| Compound | Case | Method | Remark | Result |
|---|---|---|---|---|
| α-cristobalite SiO2(101) with 2.4 OSiMe3 and 2.4 OH per nm² | surface C atom (bonded to 3 H, and to O of the adsorbate; 1.3 Å below the adsorbate-free surface's top heavy atom) beside reacted O2 (turned into CH3O2 (with CH3 from the slab, on Si)), coverage 0.61 per nm² | HSE06 ΔSCF on r2SCAN+rVV10 geometries | its lab check passed, but had no case like this; one of several forms of this termination; other products may be lower | C 1s core-electron binding energy (CEBE) from the adsorbate-free substrate's vacuum level on a scale anchored to one measured line 291.50 eV |
| surface reaction WOCl4* + SiH3* ⟶ WOCl3* + SiH3Cl* on the Si-terminated tetragonal WSi2(112) slab | - | r2SCAN+rVV10//rev-vdW-DF2 | the same calculation in rev-vdW-DF2 missed its lab check; further bonds break past the saddle | E_a relative to separately adsorbed reactants 1.18 eV |